First-principles data

r2SCAN+rVV10 gives cubic ScAl3(100) on a tetragonal ZnF2(100) substrate, lattice match 2 (remark: this method failed a lab check: work of separation) an interface separation energy of 1.77 J/m2.